First-principles data

With r2SCAN+D3(BJ)-ATM, we obtain for RbK2NaBr4 in P2/m a lowest zone-center optical phonon frequency (negative if imaginary) of 39.48 cm^-1, a mean electronic dielectric constant ε_∞ of 2.521 and a zero-frequency electronic refractive index (directional average) of 1.588. Calculations on Sc6As2PSe3 in C2/m with DFT (PBEsol) yield a lowest zone-center optical phonon frequency (negative if imaginary) of 90.60 cm^-1. With HSE06 hybrid DFT, we obtain for LaPt4Al3 in R-3m a lowest zone-center optical phonon frequency (negative if imaginary) of 68.04 cm^-1. Calculations on chalcopyrite ZnGeAs2 in I-42d (at 2 GPa) with MACE-MPA-0 (machine-learned potential) yield a lowest zone-center optical phonon frequency (negative if imaginary) of 66.68 cm^-1. Calculations on NiHfN2 in I41/amd with DFT (PBEsol) (remark: not the ground state; doubtful) yield a lowest zone-center optical phonon frequency (negative if imaginary) of 105.8 cm^-1. With r2SCAN meta-GGA, we obtain for Ca4GeSe5 in I4 a lowest zone-center optical phonon frequency (negative if imaginary) of 50.88 cm^-1. With DFT (PBEsol), we obtain for Zr2Hf2CoIrSi4 in C222 a lowest zone-center optical phonon frequency (negative if imaginary) of 33.73 cm^-1. With DFT (PBEsol), we obtain for Mg4SnSe2Te3 in R3m ((0001)-plane biaxial strain: +2%) a lowest zone-center optical phonon frequency (negative if imaginary) of 45.29 cm^-1. Calculations on LaMnFeGe2 in I-4m2 with r2SCAN meta-GGA yield a lowest zone-center optical phonon frequency (negative if imaginary) of 79.85 cm^-1. Calculations on Ba2HgO2Cl2 in C2/m with r2SCAN+D3(BJ)-ATM yield a lowest zone-center optical phonon frequency (negative if imaginary) of 72.54 cm^-1, a mean electronic dielectric constant ε_∞ of 3.402 and a zero-frequency electronic refractive index (directional average) of 1.844. Calculations on Cd2BN2Cl in C2/c with PBEsol0 yield a lowest zone-center optical phonon frequency (negative if imaginary) of 38.26 cm^-1. Calculations on Ag2HgSnS4 in I-42m (+0.5% uniaxial strain along [001]) with DFT (PBEsol) yield a lowest zone-center optical phonon frequency (negative if imaginary) of 27.39 cm^-1.